Calculated properties

According to PBEsol on rescaled r2SCAN geometries, (001) cleavage with Pd replacing Mo atoms at the fracture plane in molybdenum disilicide (space group I4/mmm) (C11b, Pd areal density 2.44 atoms/nm², i.e. 1 per 4 primitive cells of the cleavage plane, no net charge, cleavage between layers separated by 1.33 Å, symmetric Si termination) (remark: not checked against measurements) has a change in the work of rigid separation from the pure host value, per palladium atom of -1.80 eV, a peak cohesive stress in unrelaxed cleavage, approximated by the stress at r2SCAN's peak-stress opening of 32.0 GPa and an estimated change in peak cohesive stress (σ_max − σ_max,pure)/σ_max,pure at the r2SCAN peak-traction opening of -10.8 %.

According to r2SCAN meta-GGA, Zn at the Ba position in rhombohedral BTO (space group R3m) (remark: the spin is unsure) has an unpaired-electron count n_unp at a net charge of +4 of 2, an unpaired-electron count n_unp at a net charge of +2 of 0.0, an unpaired-electron count n_unp at a net charge of 0 of 0.0 and a m_loc(Zn), q = +4, PAW-sphere projection of 0.08 Bohr magnetons.

According to PBE0-D3(BJ)/SMD//B3LYP-D4, the aqueous oxidation of the Si-Ge bond of SiF3-Ge(GeH3)3 (a cluster model of SiGe) by peracetic acid (3 further explicit waters, etchant at 1 mol/L, multistep oxidation) (remark: this method missed its lab check) has a relative free energy of the product complex (PC) at 25 °C, with the sum of the isolated reactants set to zero of -419.8 kJ mol⁻¹.

At the r2SCAN meta-GGA level, a Ga atom (bonded to 5 O; 3.71 Å from the defect) at an O vacancy holding two H (charge 0; as two H on metals; the missing O was bonded to 1 In and 2 Ga; nearest metals Ga at 2.0 Å, In at 2.0 Å, Ga at 2.4 Å, Ga at 3.0 Å and Ga at 3.2 Å) in amorphous indium gallium oxide with an atomic In:Ga ratio of 1:5 (remark: such values missed their lab check; a learned potential made the glass) shows a ⁷¹Ga QCC (C_Q) of -22.7 MHz and a quadrupole asymmetry parameter η of 0.22.